{"formula": "Zr4BN", "sg": "P-4m2", "case": "dilute solid solution of copper", "xc": "DFT (r2SCAN)", "dilute heat of solution of Cu [eV]": 1.31, "solution energy of Cu referenced to its chemical potential at saturation [eV]": 1.90, "change in supercell volume due to one Cu atom [Å³]": 2.4, "heat of solution at saturation minus that from the element [eV]": 0.60}
{"formula": "TiW4", "sg": "I4/mmm", "case": "dilute Cu solute", "xc": "DFT (r2SCAN)", "dilute heat of solution of Cu [eV]": 0.88, "solution energy of Cu referenced to its chemical potential at saturation [eV]": 1.23, "change in supercell volume due to one Cu atom [Å³]": -2.2, "heat of solution at saturation minus that from the element [eV]": 0.35}
{"formula": "Fe5Co6Si", "sg": "Immm", "case": "dilute solid solution of copper", "xc": "DFT (r2SCAN)", "dilute heat of solution of Cu [eV]": 0.19, "solution energy of Cu referenced to its chemical potential at saturation [eV]": 0.19, "change in supercell volume due to one Cu atom [Å³]": -0.2, "heat of solution at saturation minus that from the element [eV]": 0.00}
{"formula": "CrFeCo4Si2", "sg": "P4/mmm", "case": "dilute Cu solute", "xc": "DFT (r2SCAN)", "dilute heat of solution of Cu [eV]": 0.57, "solution energy of Cu referenced to its chemical potential at saturation [eV]": 0.57, "change in supercell volume due to one Cu atom [Å³]": -2.0, "heat of solution at saturation minus that from the element [eV]": 0.00}
{"formula": "Ti3Co2", "sg": "P4/mmm", "case": "dilute solid solution of copper", "xc": "DFT (r2SCAN)", "dilute heat of solution of Cu [eV]": -0.02, "solution energy of Cu referenced to its chemical potential at saturation [eV]": 0.33, "change in supercell volume due to one Cu atom [Å³]": 2.5, "heat of solution at saturation minus that from the element [eV]": 0.35}
{"formula": "WMoC", "sg": "Pca21", "case": "dilute solid solution of copper", "xc": "DFT (r2SCAN)", "dilute heat of solution of Cu [eV]": 1.29, "solution energy of Cu referenced to its chemical potential at saturation [eV]": 1.29, "change in supercell volume due to one Cu atom [Å³]": -1.7, "heat of solution at saturation minus that from the element [eV]": 0.00}
{"formula": "Ti3WC4", "sg": "P63/mmc", "case": "dilute solid solution of copper", "xc": "DFT-PBEsol", "dilute heat of solution of Cu [eV]": 3.35, "solution energy of Cu referenced to its chemical potential at saturation [eV]": 3.35, "change in supercell volume due to one Cu atom [Å³]": 8.8, "heat of solution at saturation minus that from the element [eV]": 0.00}
{"formula": "Hf2NbOs4Ga", "sg": "P4/mmm", "case": "dilute solid solution of copper", "xc": "DFT (r2SCAN)", "dilute heat of solution of Cu [eV]": 0.95, "solution energy of Cu referenced to its chemical potential at saturation [eV]": 1.00, "change in supercell volume due to one Cu atom [Å³]": -0.6, "heat of solution at saturation minus that from the element [eV]": 0.05}